1. Ti4AuIn3 (space group P4/mmm), (110) surface, 4.2 Å film: HSE06 hybrid DFT vacuum work function 4.20 eV
2. Al3Cu2La3 (space group P21/m, monoclinic): r2SCAN-L DOS within ~0.4 eV of EF 0.748 states/eV per atom
3. Co7Fe6Mn (space group P2/m, monoclinic), Ag replacing Fe (site 1 of 3), Ag doping level: 8.33%: DFT (PBEsol) DOS within ~0.4 eV of EF 1.037 states/eV per atom, spin polarization around the Fermi energy -38.40 %, total magnetization of the cell 57.15 μ_B, highest spin magnetic moment among all atomic sites 2.617 μ_B
4. Au7Zn (space group Fm-3m, cubic), In replacing Zn, 1-in-4 replacement: r2SCAN+rVV10 ΔE_sub -0.13 eV
5. AlCoRu (space group F-43m, cubic), neutral vacancy on the Co sublattice, supercell of 24 atoms: r2SCAN meta-GGA DOS within ~0.4 eV of EF 0.650 states/eV per atom, spin polarization around the Fermi energy -38.93 %, total magnetization of the cell 20.17 μ_B, highest spin magnetic moment among all atomic sites 2.092 μ_B
6. FeNi4Pt3 (space group Immm, orthorhombic), (010) slab, film thickness 7.5 Å: HSE06 hybrid DFT (remark: doubtful) vacuum work function 4.59 eV
7. Li2NiCuO4 (space group P2/m), neutral Li interstitial, 32-atom cell: r2SCAN meta-GGA DOS within ~0.4 eV of EF 0.230 states/eV per atom
8. GaMnPd14 (space group P4/mmm, tetragonal): r2SCAN meta-GGA DOS within ~0.4 eV of EF 1.046 states/eV per atom, spin polarization around the Fermi energy -11.78 %, highest spin magnetic moment among all atomic sites 4.273 μ_B
9. HfSiTi (space group P4/nmm, tetragonal): HSEsol+SOC calculated E_gap 0.00 eV
10. Hf6GeAs2 (space group P31m), Nb substituting for Hf (12-fold site), 1 in 18: rev-vdW-DF2 (remark: doubtful: it includes the strain energy of another functional's geometry) ΔE_sub 0.48 eV
11. YScAl2N4 (space group P2/m): HSE06 hybrid DFT calculated maximum bandgap in the neighbourhood of the Fermi energy 1.682 eV, calculated gap between the highest occupied and lowest unoccupied levels 1.682 eV
12. K2HgSnSe4 (space group I-42m), In substituting for Hg, 1 in 4: PET-OMat-S (machine-learned potential) ΔE_sub -0.71 eV